compound; symmetry; system; theory; remark; surface energy [J/m²]
GdAlNb2O6; C2/m; (001) surface; DFT-r2SCAN; may be polar; 2.14